Simulation summary

formula; space group; theory; result
orthorhombic SrCsBr3; Pnma, No. 62; r2SCAN+rVV10; net magnetic moment μ 0.00 μ_B/atom
Ge: the Ge(001) surface with 3 O and 2 H added, structure cf6257; -; r2SCAN; E − E_start -0.04 eV
orthorhombic Mg4SmCa2Ge4(011) surface; Immm, No. 71; r2SCAN; surface energy σ 0.66 J/m^2
rhombohedral AgAcO2; R-3m, No. 166; r2SCAN; net magnetic moment μ 0.00 μ_B/atom